DFT results

formula, space group, system, method, remark, result, experiment
triclinic K2PbSeTe, P-1, "Sn incorporated on the Pb sublattice, on 1 of 6 sublattice sites", DFT-LDA, doubtful: it includes the strain energy of another functional's geometry, energy of substitution -0.1 eV, -
tetragonal Sc5RhAg4, P4/mmm, "(101) surface, d_slab = 9.7 Å", r2SCAN meta-GGA, -, mean nearest-neighbour distance 2.802 Å; film thickness t from the outermost nuclear positions 9.412 Å; shortest interatomic distance 2.525 Å, -
orthorhombic Sr2PtZn, Amm2, "Hg incorporated on the Zn sublattice, on 1 of 6 sublattice sites", r2SCAN meta-GGA, -, energy of substitution -0.3 eV, -
rhombohedral LiLa2FeO6, R-3, "Au incorporated on the Li sublattice, on 1 of 4 sublattice sites", HISS, not the ground state, calculated electronic gap between occupied and empty levels 2.682 eV; net spin magnetisation per cell 14 μ_B; largest on-site spin moment 3.442 μ_B, -
TiIr8, I4/mmm, -, DFT (PBEsol), -, cell volume per atom 14 Å3/atom, -
rhombohedral Ba3Cr2S6, R-3c, "Sb incorporated on the S sublattice, on 1 of 24 sublattice sites", r2SCANh, not the ground state; doubtful, calculated widest DOS gap near the Fermi level E_F 1.224 eV; calculated electronic gap between occupied and empty levels 1.224 eV; net spin magnetisation per cell 23 μ_B; largest on-site spin moment 3.284 μ_B, -
tetragonal YSc2Pt9, P4/mmm, "Ta incorporated on the Sc sublattice, on 1 of 4 sublattice sites", r2SCAN+rVV10, -, density of states N(E) averaged over approximately E_F ± 0.4 eV 0.509 states/eV per atom, -
orthorhombic LaGaO3, -, "Al incorporated on the Ga sublattice, 12.5% Al doping", r2SCAN meta-GGA, -, calculated widest DOS gap near the Fermi level E_F 4.545 eV; calculated electronic gap between occupied and empty levels 4.545 eV, "undoped LaGaO3 (orthorhombic perovskite, Pnma): band gap = 4.4 eV"
tetragonal Sc5ZrAu4, P4/mmm, "(101) surface, d_slab = 9.8 Å", r2SCAN+D3(BJ), -, density of states N(E) averaged over approximately E_F ± 0.2 eV 1.022 states/eV per atom, -
tetragonal Ba2IrO4, I4/mmm, "Cs incorporated on the Ba sublattice, 25% Cs doping", MS1, -, density of states N(E) averaged over approximately E_F ± 0.4 eV 0.563 states/eV per atom, -
hexagonal FePdNi6, P-6m2, "Pt incorporated on the Ni sublattice (site 1 of 2), on 1 of 18 sublattice sites", r2SCAN meta-GGA, -, energy of substitution -0.3 eV, -
MoAl5, R-3c, "Li substituting for Mo, 1 in 8", r2SCAN meta-GGA, -, density of states N(E) averaged over approximately E_F ± 0.4 eV 0.278 states/eV per atom, -